{"formula": "Sr2Cu3O4Cl2", "sg": "I4/mmm", "xc": "r2SCAN with the gap of HSE06, with independent particles", "extinction coefficient k of the film at 193 nm": 0.14, "film RI at 193 nm": 1.82}
{"formula": "AgReF6", "sg": "P4_2/mcm, No. 132", "xc": "r2SCAN with the gap of HSE06, with independent particles", "extinction coefficient k of the film at 193 nm": 0.37, "film RI at 193 nm": 2.17}
{"formula": "BaGdSb", "sg": "I4/mmm", "xc": "r2SCAN, with independent particles", "extinction coefficient k of the film at 193 nm": 1.90, "film RI at 193 nm": 1.28, "thickness needed to block 193 nm light to OD 3 [nm]": 58}
{"formula": "AgRhTe4", "sg": "P2_1/c, No. 14", "xc": "r2SCAN, with independent particles", "extinction coefficient k of the film at 193 nm": 1.97, "film RI at 193 nm": 1.56}
{"formula": "GeAs2Se4", "sg": "R-3m, No. 166", "xc": "r2SCAN with the gap of HSE06, with independent particles", "extinction coefficient k of the film at 193 nm": 1.67, "film RI at 193 nm": 0.82}
{"formula": "perovskite TmCrO3", "xc": "r2SCAN with the gap of HSE06, with independent particles", "extinction coefficient k of the film at 193 nm": 0.34, "film RI at 193 nm": 2.51}
{"formula": "chalcopyrite BeSiAs2", "xc": "r2SCAN with the gap of HSE06, with independent particles", "extinction coefficient k of the film at 193 nm": 2.97, "film RI at 193 nm": 1.92}
{"formula": "ScC", "sg": "I4/mmm, No. 139", "xc": "r2SCAN, with independent particles", "extinction coefficient k of the film at 193 nm": 1.83, "film RI at 193 nm": 1.56, "thickness needed to block 193 nm light to OD 3 [nm]": 59}
{"formula": "YPd2Ga", "sg": "Pnma, No. 62", "xc": "r2SCAN, with independent particles", "extinction coefficient k of the film at 193 nm": 1.63, "film RI at 193 nm": 1.37}
{"formula": "Tm2In3", "sg": "P4/m", "xc": "r2SCAN, with independent particles", "extinction coefficient k of the film at 193 nm": 2.16, "film RI at 193 nm": 0.90}
{"formula": "V5Ge3", "sg": "P6_3/mcm, No. 193", "xc": "r2SCAN+rVV10, with independent particles", "extinction coefficient k of the film at 193 nm": 2.23, "film RI at 193 nm": 2.24, "thickness needed to block 193 nm light to OD 3 [nm]": 47}
{"formula": "In3Al5O12", "sg": "Ia-3d", "xc": "r2SCAN with the gap of HSE06, with independent particles", "extinction coefficient k of the film at 193 nm": 0.36, "film RI at 193 nm": 2.12}
{"formula": "Y5Sc4Ga4", "sg": "I4/m, No. 87", "xc": "r2SCAN, with independent particles", "extinction coefficient k of the film at 193 nm": 2.13, "film RI at 193 nm": 1.54}
{"formula": "K4Hf5O12", "sg": "P-3m1, No. 164", "xc": "r2SCAN with the gap of HSE06, with independent particles", "extinction coefficient k of the film at 193 nm": 0.35, "film RI at 193 nm": 2.49}
{"formula": "MoCo3", "sg": "P-6m2", "xc": "r2SCAN, with independent particles", "extinction coefficient k of the film at 193 nm": 2.28, "film RI at 193 nm": 1.18, "thickness needed to block 193 nm light to OD 3 [nm]": 49}
{"formula": "Nd5AsTe4", "sg": "I4/mmm, No. 139", "xc": "r2SCAN+rVV10, with independent particles", "extinction coefficient k of the film at 193 nm": 2.22, "film RI at 193 nm": 1.76, "thickness needed to block 193 nm light to OD 3 [nm]": 48}
{"formula": "LiGaO2", "sg": "Pna2_1, No. 33", "xc": "r2SCAN with the gap of HSE06, with independent particles", "extinction coefficient k of the film at 193 nm": 0.27, "film RI at 193 nm": 1.97}
{"formula": "TiAl2Si", "sg": "I4/mmm", "xc": "r2SCAN, with independent particles", "extinction coefficient k of the film at 193 nm": 3.21, "film RI at 193 nm": 1.05, "thickness needed to block 193 nm light to OD 3 [nm]": 34}
{"formula": "hcp V", "sg": "P63/mmc", "xc": "r2SCAN, with independent particles", "extinction coefficient k of the film at 193 nm": 2.13, "film RI at 193 nm": 0.67}
{"formula": "tetragonal double perovskite Sr2GaSbO6", "xc": "r2SCAN+U with the gap of HSE06, with independent particles", "extinction coefficient k of the film at 193 nm": 0.25, "film RI at 193 nm": 2.13}
{"formula": "AcIr2In2", "sg": "I4/mmm, No. 139", "xc": "r2SCAN+rVV10, with independent particles", "extinction coefficient k of the film at 193 nm": 1.92, "film RI at 193 nm": 1.77}
{"formula": "YIrGe2", "sg": "Immm", "xc": "r2SCAN, with independent particles", "extinction coefficient k of the film at 193 nm": 2.29, "film RI at 193 nm": 1.92, "thickness needed to block 193 nm light to OD 3 [nm]": 46}
{"formula": "orthorhombic perovskite GdGaO3", "xc": "r2SCAN with the gap of HSE06, with independent particles", "extinction coefficient k of the film at 193 nm": 0.46, "film RI at 193 nm": 2.58}
{"formula": "Mg2FeIr5B2", "sg": "P4/mbm, No. 127", "xc": "r2SCAN, with independent particles", "extinction coefficient k of the film at 193 nm": 1.88, "film RI at 193 nm": 1.73, "thickness needed to block 193 nm light to OD 3 [nm]": 57}